DFT results

Q: What does r2SCAN meta-GGA give for CaPdGe3 (I4mm)?
A: The atomic volume is 19.8 A^3/atom.

Task: estimate the the learned potential PET-MAD, at its own relaxed structure and not DFT's result for PaPb (Fm-3m, #225).
Answer: volume V after geometry optimisation with a machine-learned force field 30.11 A^3/atom, E_f (MLIP energies, MLIP-relaxed geometries) 0.076 eV per atom and ΔE_MLIP vs. competing phases (all phases MLIP-relaxed) 301 meV atom⁻¹

Q: What does r2SCAN, static, by perturbation theory give for Rb2PtH3Br3 (P31m, #157)?
A: The static Kurtz–Perry coefficient d_KP is 4.14 pm/V and the maximum co-polarised NLO coefficient d in the static limit is 8.31 pm/V.

Task: estimate the r2SCAN meta-GGA result for scandium(III) selenide (R-3m, #166).
Answer: ε_inf 7.39, minimum optical vibrational frequency 62 cm^-1, frequency of the highest optical mode at the Γ point (LO–TO splitting included) 307 cm^-1, largest principal refractive index 2.91 and largest principal Born effective charge of Sc 4.34 e